Calculated properties

4H-SiC, Ti substitutional on Si, 4H polytype, charge -1, spin 1/2, on the quasi-cubic site of Si, about C1 symmetry, nucleus: C with 3 Si at 1.84 to 1.85 Å and 1 Ti at 2.12 Å, 2.12 Å from the atom with the most spin
functional: r²SCAN on HSE06 geometries
remark: not fully relaxed; sensitive to the k-mesh; in a test radical the isotropic part was over 25% off the all-electron value
isotropic ¹³C hyperfine coupling constant: -12.0 MHz
¹³C anisotropic hyperfine parameter b (A∥ = a + 2b): -0.74 MHz